Calculated properties

* cubic titanium carbide, (001) face, 10.7 Å film: PBEsol mean nearest-neighbour (NN) spacing 2.110 Å, z_max − z_min of the slab's atomic positions 8.658 Å, separation of the closest pair of atoms 2.066 Å
* Ge2IBr3, sheet: PBEsol mean nearest-neighbour (NN) spacing 2.825 Å, out-of-plane distance between the outermost atoms 3.713 Å, lattice constant a 8.045 Å, mean bond length at the I site for 3-fold coordination 2.973 Å, mean bond length at the Br site for 3-fold coordination 2.799 Å